First-principles data

According to SOGGA, In3GaAs3Sb (Pm, no. 6) has a min. optical phonon freq. at Γ (imag. as negative) of 28.30 1/cm. According to MACE-MPA-0 (machine-learned potential), Sc3Ag2Zn (P4/mmm, no. 123) has a min. optical phonon freq. at Γ (imag. as negative) of 76.91 1/cm. According to r2SCAN, Ga3AlPAs3 (P3m1) (+1% biaxial strain in the (0001) plane) has a min. optical phonon freq. at Γ (imag. as negative) of 53.19 1/cm. According to PBEsol, Hf2ZrLiN (P4/mmm, no. 123) has a min. optical phonon freq. at Γ (imag. as negative) of 113.4 1/cm. At the PBEsol level, Rb4SSe (R-3m, no. 166) shows a min. optical phonon freq. at Γ (imag. as negative) of 43.93 1/cm, a ⟨ε∞⟩ of 3.342, a direction-averaged lattice contribution to the thermal conductivity at 300 K of 1.614 W/mK, a 300 K lattice thermal conductivity (LTC) transverse to the c axis of 1.611 W/mK, a c-axis lattice thermal conductivity at 300 K of 1.620 W/mK and a mean κ_lat of the monoisotopic crystal at T = 300 K of 1.619 W/mK. According to r2SCAN+D3(BJ), GaCl2I (C2/m, no. 12) (P = 1.5 GPa) has a min. optical phonon freq. at Γ (imag. as negative) of 38.84 1/cm. At the r2SCAN+rVV10 level, Pb2TeSe4S2 (C2, no. 5) shows a min. optical phonon freq. at Γ (imag. as negative) of 34.73 1/cm. According to PBEsol, Ba4GeP (P4/mmm, no. 123) has a min. optical phonon freq. at Γ (imag. as negative) of 32.07 1/cm. According to PET-OMat-S (machine-learned potential), Y3PTe2 (P-3m1, no. 164) has a min. optical phonon freq. at Γ (imag. as negative) of 81.11 1/cm. At the PBEsol level, InGa3Sb4 (P-4m2, no. 115) shows a min. optical phonon freq. at Γ (imag. as negative) of 38.21 1/cm, a direction-averaged lattice contribution to the thermal conductivity at 300 K of 12.67 W/mK, a 300 K lattice thermal conductivity (LTC) transverse to the c axis of 13.80 W/mK, a c-axis lattice thermal conductivity at 300 K of 10.41 W/mK and a mean κ_lat of the monoisotopic crystal at T = 300 K of 12.81 W/mK. According to HSEsol, Si2SnGe (Cc, no. 9) (uniaxial [001] strain of -1%) has a min. optical phonon freq. at Γ (imag. as negative) of 77.99 1/cm. At the r2SCAN level, ZnAl4Sb4S (R3m, no. 160) shows a min. optical phonon freq. at Γ (imag. as negative) of 39.73 1/cm. According to r2SCAN, Ir8PdPt (P4/m) has a min. optical phonon freq. at Γ (imag. as negative) of 114.4 1/cm. According to PET-OMat-S (machine-learned potential), CaIn2P2 (R-3m, no. 166) has a min. optical phonon freq. at Γ (imag. as negative) of 60.77 1/cm. At the r2SCAN level, Pt5Au (P4/mmm, no. 123) ((001) in-plane biaxial strain of +1.2%) shows a min. optical phonon freq. at Γ (imag. as negative) of 44.45 1/cm. At the HSE06 level, BaHgZn2Ga (Imm2) (at 2 GPa) shows a min. optical phonon freq. at Γ (imag. as negative) of 47.00 1/cm.